Computed values

## transition state of the gas-phase ligand exchange Rh(acac)(cod) + AlI3 → Rh(cod)I + Al(acac)I2, singlet path, step 1 of 2; acac: acetylacetonate, cod: 1,5-cyclooctadiene
ωB97X-D3(BJ) results
Rh-O distance (bond that the reaction breaks): 2.11 Å
Rh-O Mayer bond order (bond that the reaction breaks): 0.29
Al-I distance (bond that the reaction breaks): 2.60 Å
Al-I Mayer bond order (bond that the reaction breaks): 0.78
Rh-I distance (bond that the reaction forms): 2.69 Å
Rh-I Mayer bond order (bond that the reaction forms): 0.56